When an O atom (neighbours Ga at 1.84 Å (which has 4 O), Zn at 1.85 Å (3 O), Zn at 1.90 Å (3 O); 2.82 Å from the defect) at an O vacancy (charge 0; the missing O was bonded to 1 In and 3 Zn; nearest metals Zn at 1.8 Å, In at 1.9 Å, Zn at 2.3 Å and Zn at 2.7 Å) in amorphous InGaZnO4 with a low mass density of 5.24 g cm⁻³ is calculated with LAK on r2SCAN geometries (remark: such values missed their lab check; a learned potential made the glass), the C_Q(¹⁷O) is 5.05 MHz and the quadrupolar asymmetry is 0.28.